Simulation summary

Crystal & Space group & System & Method & Result \\
\hline
monoclinic AgInSn intermetallic & C2/m, monoclinic & +2% axial strain in the [001] direction & DFT-LDA & DOS within ~0.2 eV of E$_{F}$ 0.471 states/eV per atom \\
monoclinic WMo$_{6}$ intermetallic & C2/m, monoclinic & +0.8% equibiaxial strain in (001) & DFT (r2SCAN) & DOS within ~0.2 eV of E$_{F}$ 0.582 states/eV per atom; strain energy E$_{s}$ 2.649 meV atom⁻¹; average of the two in-plane principal stresses (tension taken as positive) 3.469 GPa \\